DFT results

aqueous Al(OH)F(H2O)-NHAl(OH)2(H2O) + HCl reaction (Al–N cleavage, AlN cluster model), route starting with metal binding of the new group, in 1 M pre-associated etchant with 3 extra explicit solvent waters; LC-ωPBE-D3(BJ)/SMD//B3LYP-D4 (remark: this method missed its lab check; includes the metal's uptake of water; the metal may hold too few waters; forms with a further bridge, which can be much lower, were left out); Gibbs energy change ΔG for forming the prereaction complex from the separated reactants at 25 °C -59.7 kJ mol⁻¹; G(TS1) − G(separated reactants) for Al–Cl formation at 25 °C -8.4 kJ mol⁻¹; ΔG(INT) relative to isolated reactants (bond unbroken, new metal-bound group other than H₂O, T = 25 °C) -41.0 kJ mol⁻¹; Gibbs energy of the Al–N cleavage/H-transfer transition state TS2 at 25 °C relative to the reactants at infinite separation 27.7 kJ mol⁻¹; relative Gibbs energy of the post-reaction complex (25 °C, separated reactants as zero) -79.6 kJ mol⁻¹
bare β-Si3N4(0001), N atom (bonded to 3 Si) of intact adsorbed trisilylamine, coverage 0.67 per nm²; PBEsol ΔSCF on r2SCAN+rVV10 geometries (remark: its lab check passed, but had no case like this; the surface is metastable, as it has a lower form; at best metastable, as a reacted form is lower); N 1s BE (vs. E_vac of the adsorbate-free surface, one-point calibration to experiment) 404.48 eV; N 1s relative binding energy (substrate line set to zero) 1.67 eV
alpha-alumina, As_Al, net magnetization 1 μB (q = -1), 0 μB (q = -2); HSE06 (remark: such barriers missed their lab check, and real ones can be far lower); classical barrier to electron trapping by the defect in charge state -1, from configuration-coordinate curves 0.01 eV; E_b (Marcus), electron capture, q = -1 0.00 eV
zirconium nitride in Fm-3m, no. 225, Be_N, element-rich limits at μ_i = μ_i(pure element) or where a vacancy formation energy reaches zero, other compounds neglected; r²SCAN (remark: not checked against measurements); solution energy of Be under Zr-rich conditions, relative to bulk Be 1.34 eV; solution energy of Be under N-rich conditions, relative to bulk Be 3.56 eV
Sb_5 cluster on α-cristobalite SiO2(101) (2.4 OSiMe3/nm², 2.4 OH/nm²), not reacted with the substrate; rev-vdW-DF2 (remark: the same calculation in r2SCAN+rVV10 missed its lab check; may include a change of the surface itself; an atom lies within the surface; the flat form isn't level); total energy difference, heaped or upright configuration minus flat-lying configuration -1.18 eV
parallel-stacked bilayer ZnI2 of CdI2 type with AbC–AbC layer sequence, atomic planes listed from the bottom, A/B/C for anions and a/b/c for cations; optB86b-vdW (remark: not checked against measurements); rigid-layer shear mode frequency 12.5 cm^-1; interlayer breathing mode of rigid layers 24.2 cm^-1
reaction chd* → cyclo[CH2CHCHCHCHCH]* + H* on Al/Ru-terminated RuAl(110), chd: 1,3-cyclohexadiene; harmonic transition-state theory on RPBE//rev-vdW-DF2; log10 of the forward rate coefficient in s⁻¹ at 200 °C 10.4; log10 of the forward rate coefficient in s⁻¹ at 300 °C 10.7; log10 of the forward rate coefficient in s⁻¹ at 400 °C 11.0; log10(k_rev/s⁻¹) at 300 °C, per site at unit coverages 7.1; log10 γ at 300 °C, γ = reaction probability per gas-surface collision -1.1
bixbyite yttrium oxide, F_O, total magnetic moment 1 μB for q = 0 and 0 μB for q = -1, metastable configuration at q = -1; r²SCAN (remark: one charge would lose its carrier to a band); generalized coordinate change ΔQ, charge states 0/-1 1.97 amu^½ Å; maximum ionic displacement between the 0 and -1 charge states 0.12 Å
perovskite BaTiO3 with 2 Gd substituting for Ba and 1 Ba vacancy per 8 formula units, most stable of the configurations tested, unstressed P4mm structure; HSE06 on r2SCAN+rVV10 geometries (remark: not checked against measurements; functionals give different forms of the perovskite cell; 4f levels left out); calculated band gap E_g 3.49 eV
hydroxylated wurtzite ZnO(0001), with 5.6 bridging OH per nm², O atom (bonded to C; 3.7 Å above the adsorbate-free surface's top heavy atom; one of 3 alike) of intact adsorbed Mo(CO)6, coverage 0.92 per nm²; PBEsol ΔSCF on r2SCAN+rVV10 geometries (remark: its lab check passed, but had no case like this; the slab has an unscreened polarization field; the slab's own field lowers the top's lines by roughly 0.2 eV against the substrate's; a bond of the surface opens); O 1s BE (vs. E_vac of the adsorbate-free surface, one-point calibration to experiment) 536.28 eV; O 1s relative binding energy (substrate line set to zero) 2.75 eV
O diffusion along the coincidence interface of Ru(0001) with O-terminated α-quartz SiO2(0001), 13:4 coincidence cell, rotation angle 13.9°, SiO2 strained by -0.9% and -0.9%; r²SCAN (remark: this method missed its lab check; an idealized interface; some host atoms leave their sites in the lowest form; may depend on the cell's width); total activation energy for diffusion along [2-1-10] 2.35 eV; total activation energy for diffusion along [01-10] 2.35 eV; change in diffusion activation energy from bulk to boundary (direction of lowest activation energy) 1.22 eV; activation energy in the easiest direction minus the bulk value, plus the segregation energy -2.20 eV
shorted capacitor of polar (Pca21) Hf0.5Zr0.5O2 (001) on Ti-ended TiN(111) and under RuAl(110), 8 cation planes thick, ordered alloy, rock-salt TiN and CsCl-type RuAl strained to fit the film, abrupt single-domain model, polarization counted from cubic fluorite, polarized toward the top interface, at the interface that the polarization points away from; r2SCAN+rVV10 (remark: not checked against measurements); surface density of contacts between the film's Hf and the electrode's Ti 13.9 per nm²; d_min(Hf_film–Ti_electrode) 2.96 Å; mean separation of film Hf and electrode Ti atoms in contact across the interface 3.48 Å
the aqueous cleavage of the Si-O bond of Si(C2H5)(CH3)2-OSiH3 (a cluster model of a silylated oxide or low-k film) by acid hydrolysis with H3O⁺, 3 further explicit waters, etchant at 1 mol/L, an alternative to the lowest path found, associative path; r2SCAN-D4/SMD//B3LYP-D4 (remark: this method missed its lab check; probably too high, as the hydronium must stay beside the bond); ΔG‡(25 °C, largest rise from reactants or any earlier minimum) 105.4 kJ mol⁻¹
reaction Ru(dmpd)2* → Ru(dmpd)* + dmpd* on Ru(10-15) precovered with 5.9 O per nm², 1.69 nm² cell, dmpd: 2,4-dimethylpentadienyl; RPBE//rev-vdW-DF2 (remark: the layer rearranges into a higher form than its reference, and a lower one may exist; the search may have missed a lower arrangement of the layer; only an estimate, as no saddle converged; DFT didn't follow the whole path; the top lies below the separated reactants or products); transition-state energy referenced to the vapor-phase reactant 1.13 eV
Fe_5 cluster on the clean TaC(100) surface, best structure from the search, no reaction with the substrate; RPBE (remark: the same calculation in r2SCAN+rVV10 missed its lab check; its magnetic state differs between methods); binding energy per atom relative to isolated adatoms (positive = bound) 0.82 eV; binding energy of one atom to the rest of the adsorbed cluster, relative to an isolated adatom (positive if bound) 0.95 eV; E_f/atom, referenced to the bulk metal 0.84 eV; binding energy per atom relative to free atoms (positive = bound) 3.42 eV; fragmentation energy into adsorbed clusters of 3 and 2 atoms 1.39 eV
AlInP2 in P-4m2, no. 115, Mo_Al; DD-RSH-CAM; highest stable defect charge state 1 e; lowest value of q among the stable charge states -1 e
aluminum (111) (clean starting surface, added bromine coverage 4.8 nm⁻²), recoil ejection of Br from the surface, single recoil event of 3.912 eV, outermost Br knocked outward at 0° to the surface normal, 1 Br-Al bond to the substrate, 0.83 nm² supercell at 0 K; r2SCAN molecular dynamics; polar ejection angle θ of Br3Al at the moment of escape 32 degrees; in-plane translational energy of Br3Al on leaving the surface 0.10 eV; KE_rot + KE_vib of Br3Al as it clears the surface 1.54 eV; instantaneous kinetic energy of the substrate atoms as the Br3Al breaks clear 0.58 eV; Δr_max of the slab atoms as the ejected Br3Al comes clear 0.37 Å
hydroxylated monoclinic ZrO2 (001) slab, 7.5 bridging OH per nm², 7.5 OH per nm² replaced by Cl, reaction OH(surface) + HCl(g) → Cl(surface) + H2O(g), cell area 1.07 nm²; RPBE//r2SCAN+rVV10 (remark: not checked against measurements); average ΔE of reaction over the coverage range from zero to the present coverage 0.22 eV; coverage-averaged reaction energy, 5.6 nm⁻² → this coverage 0.54 eV
ferroelectric orthorhombic hafnium oxide, O_i, net magnetization 1 μB (q = +1), 0 μB (q = 0); HISS (remark: one charge is never the lowest (negative U); such values missed their lab check); FWHM at 0 K of the luminescence from electron capture by a centre of charge +1 0.58 eV
threefold-coordinated Si atom with one dangling bond and three Si neighbours, near the interface between Al2O3 and Si(001), 0.5 Å into the Si from interface 2, the lower (001) face of Si against Al2O3, total charge 0, reaction: among the atoms of Si• + HCl, a step that breaks O-H; r2SCAN+rVV10 (remark: one path at one site in one model; a more direct path may be much lower; more than one step, with one saddle converged; the path dips below its end; not checked against measurements); backward barrier 0.37 eV
amorphous Ga-Zn oxide (Ga:Zn = 1:2), Zn atom (bonded to 4 O; 3.77 Å from the defect) (the lower in shift of 2 such) at an O vacancy with one H 3.8 Å away (charge -1; as H on metal; the missing O was bonded to 2 Ga and 1 Zn; the metals nearest to the vacant site are Zn at 1.7 Å, Ga at 1.8 Å, Zn at 2.1 Å, Zn at 2.4 Å and Zn at 2.8 Å); r²SCAN (remark: not checked against measurements; a learned potential made the glass; metals trap two of the electrons, and in HSE06 such forms are almost never as stable as charge +1; without the cell's charged background, about 0.2 eV higher per unit of positive charge; with the core hole its sign may differ); initial-state zinc 1s core-electron binding energy minus its mean value in the film without defects 0.15 eV; initial-state Zn 1s core-level shift (CLS) from the same atom's binding energy in the pristine structure -0.08 eV
dissociation of adsorbed PH into adsorbed H and P on Al-terminated Ni2Al3(10-11); rev-vdW-DF2 (remark: not checked against measurements); reaction energy relative to isolated adsorbed species, without coadsorbate interactions -1.06 eV
amorphous phase of In-Ga-Zn-O with 3:1:1 cation stoichiometry, defects: none; HSE06 ΔSCF on r2SCAN geometries (remark: such values missed their lab check; a learned potential made the glass); change in the mean O 1s − In 3d binding-energy difference relative to crystalline In2O3, highest of 8 quenched samples 0.03 eV; 1-standard-deviation spread of the change in the mean oxygen 1s minus indium 3d binding energy difference over 8 quenched samples 0.05 eV; ensemble-mean change over 8 quenched samples in the average O 1s minus Zn 2p binding-energy separation relative to crystalline ZnO -0.40 eV; change in the average core-level binding-energy difference O 1s minus Zn 2p from crystalline ZnO, minimum among 8 quenched samples -0.48 eV; change in the mean O 1s − Zn 2p binding-energy difference relative to crystalline ZnO, highest of 8 quenched samples -0.30 eV; 1-standard-deviation spread of the change in the mean oxygen 1s minus zinc 2p binding energy difference over 8 quenched samples 0.07 eV
cluster of 6 Mn atoms on Ir(111), not reacted with the substrate; RPBE (remark: the same calculation in r2SCAN+rVV10 missed its lab check; the heaped form may be barely stable, or a saddle); total energy difference, heaped or upright configuration minus flat-lying configuration 1.17 eV
the aqueous oxidation of the Ge-H bond of GeH(GeH3)2-H (a cluster model of germanium) by Br2, 3 further explicit waters, etchant at 1 mol/L, one-step oxidation; r2SCAN-D4/SMD//B3LYP-D4 (remark: this method missed its lab check; no saddle was found, so a constrained structure stands in for it); free-energy barrier from the separated reactants for formation of the Ge–Br and H–Br bonds with cleavage of the Ge–H and Br–Br bonds at 25 °C 39.5 kJ mol⁻¹
amorphous Ga-Zn-O with Ga:Zn = 5:1, O atom (bonded to 3 Ga; 3.84 Å from the defect) at an O vacancy (charge 0; the missing O was bonded to 1 Ga and 2 Zn; nearest metals Ga at 1.5 Å, Zn at 1.6 Å, Zn at 2.5 Å, Ga at 3.2 Å and Ga at 3.5 Å); HSE06 on r2SCAN geometries (remark: such values missed their lab check; a learned potential made the glass); C_Q(¹⁷O) 4.25 MHz
reaction Si(OH)3-OGa(OH)2(H2O) + H3PO4 (aqueous Si–O cleavage, Ga silicate cluster model), explicit solvation by 3 further H2O, 1 mol dm⁻³ etchant, by an associative mechanism; ωB97M-V/SMD//B3LYP-D4 (remark: this method missed its lab check; the metal has fewer neighbors than in many solids, so may react far more easily than its film; the metal may hold too few waters; forms with a further bridge, which can be much lower, were left out); ΔG‡(25 °C, largest rise from reactants or any earlier minimum) 58.5 kJ mol⁻¹; log10 of the Eyring rate constant per bond (s⁻¹) at 25 °C and 1 M etchant 2.5
Ni on W's site beside a vacancy of Se in free-standing monolayer 2H-WSe2; HSE06 (remark: a hybrid suits the metal reservoir poorly; a lower bound, as the guest's own compounds aren't counted; not checked against measurements); energy of formation when neutral, tungsten-rich, taking nickel from its fcc crystal 3.97 eV; energy of formation when neutral, selenium-rich, taking nickel from its fcc crystal 2.99 eV
alpha-molybdenum trioxide in Pnma, no. 62, P_i; DD-RSH-CAM (remark: this charge state isn't settled); r_min(P–O), charge state q = +5 1.51 Å; r_min(P–O), charge state q = +2 1.53 Å; r_min(P–O), charge state q = 0 1.53 Å; r_min(P–O), charge state q = -3 1.53 Å
metathesis reaction SiF4 + SiCl(CH3)3 → SiClF3 + SiF(CH3)3 in the gas phase; ωB97M-V//ωB97X-D3(BJ); Eckart tunneling correction factor for the highest transition state at 100 °C 1; Eckart tunneling correction factor for the highest transition state at 200 °C 1; Eckart tunneling correction factor for the highest transition state at 300 °C 1; Eckart tunneling correction factor for the highest transition state at 400 °C 1
orthorhombic (Pca2_1) Hf0.5Zr0.5O2(001) ferroelectric capacitor with N-terminated TiN(111) electrodes at zero bias, single-domain ordered-alloy slab with 10 cation planes, rock-salt-structured TiN strained to match it, abrupt contacts, P = 0 for cubic fluorite; PBEsol on r2SCAN+rVV10 geometries (remark: the same calculation in r2SCAN+rVV10 missed its lab check; an electrode reconstructed; includes any change in the interface's bonding); electron barrier change ΔΦ_n upon polarization switching (away from the electrode minus toward it) -1.55 eV
AlN (P63mc) at a doping level of 3.0×10²¹ cm⁻³ (6.25% substitution of Al by Sn), periodic charge-neutral doping, pristine r2SCAN lattice constants, SOC not included; TASK on r2SCAN geometries (remark: not checked against measurements; its carriers are neither clearly free nor bound); mean energy of the minority-spin Sn p level in the conduction band (above the valence band edge) 6.65 eV; bottom of the minority-spin Sn p level in the conduction band (above the valence band edge) 6.14 eV; top of the minority-spin Sn p level in the conduction band (above the valence band edge) 7.39 eV; filling of the minority-spin Sn p level in the conduction band 0.0 %; share on Sn of the minority-spin Sn p level in the conduction band 31 %